crystal	space group	method	remark	energy of mixing ΔE<sub>mix</sub> (reference states: TiS<sub>2</sub> and HfS<sub>2</sub>, both in space group Fd-3m) [meV atom⁻¹]
ordered Hf<sub>0.25</sub>Ti<sub>0.75</sub>S<sub>2</sub>	R-3m	DFT-LDA	doubtful: the cell and its end members may not have kept one structure	9.591
Hf3TiS8	R-3m	DFT-LDA	doubtful: the cell and its end members may not have kept one structure	9.893